Simulation summary

a near-interface oxygen vacancy in the a-Al2O3/ZnO(11-20) stack (d = 5.3 Å from interface 2 into a-Al2O3, local coordination 3 × Al) was studied in r²SCAN (remark: one site in one model; one charge is only metastable; the same calculation in HSE06 missed its lab check), where its ε(+1/0) − E_VBM, ZnO equals 1.69 eV.